First-principles data

SiO2 on Si(001) (model 2), Si atom (bonded to 4 Si at 2.35 to 2.51 Å; 4.2 Å from the defect's centre; 6.7 Å into the Si from the interface) at interstitial H (charge -1; 9.1 Å into the Si from the interface) in a stack
functional: r2SCAN ΔSCF on HSE06 geometries
remark: atoms' shifts narrowly missed their lab check; one small model of the interface; the frozen core made Si's shifts 12% too large in test molecules
silicon 2p core-electron binding energy relative to its average inside the Si with the defect absent: -0.78 eV

nitrided SiO2 on the polar faces of 4H-SiC, Si atom (bonded to 2 O at 1.60 to 1.63 Å, 1 N at 1.74 Å and 1 Si at 2.43 Å; 1.5 Å from the defect's centre; 1.8 Å into the amorphous SiO2 from the interface at the Si face (0001) of 4H-SiC) at an O vacancy (charge 0; 2.0 Å into the amorphous SiO2 from the interface at the Si face (0001) of 4H-SiC) in a stack
functional: r2SCAN ΔSCF on HSE06 geometries
remark: atoms' shifts narrowly missed their lab check; one small model of the interface; the frozen core made Si's shifts 12% too large in test molecules; includes this model's interface dipole
Si 2p CLS vs. the mean BE inside defect-free 4H-SiC: 1.23 eV

c-silicon, (S_Si–Bi_Si) defect complex, charge +1, atom: Si with 1 S at 2.30 Å and 3 Si at 2.34 to 2.37 Å, 2.3 Å from the defect
functional: HSE06 ΔSCF on r2SCAN geometries
remark: such values missed their lab check; one k-point can split like atoms by about 0.3 eV; the frozen core may make Si's shifts 10 to 20% too large
change in silicon 2p binding energy from its perfect-crystal value: 1.22 eV